Simulation summary

At the PET-OMat-S+D3(BJ) (machine-learned potential) level, CuF3 (C2/m) ((001) plane strained biaxially by -1.6%) shows a strain energy of 2.608 meV per atom and an average in-plane stress (tensile positive) of -2.087 GPa. According to r2SCAN, Al4As2PSb (R3m) (+3% uniaxial strain parallel to [0001]) has a strain energy of 8.802 meV per atom and an axial stress under uniaxial loading (tensile positive) of 3.942 GPa.